Simulation summary

r²SCAN run on BaYAgO₃ (space group #11) finished: electron density of states mass = 0.81 m_e, effective density of conduction states at 300 K = 1.8e+19 per cm³, distance to the next conduction band = 0.70 eV, hole mass = 3.1 m_e, hole density of states mass = 8.6 m_e, effective density of valence states at 300 K = 6.3e+20 per cm³
r2SCAN+rVV10 run on GeSF2 (space group Pnna) finished: electron density of states mass = 0.53 m_e, effective density of conduction states at 300 K = 9.7e+18 per cm³, distance to the next conduction band = 0.41 eV, hole mass = 2.1 m_e, hole density of states mass = 2.2 m_e, effective density of valence states at 300 K = 8.2e+19 per cm³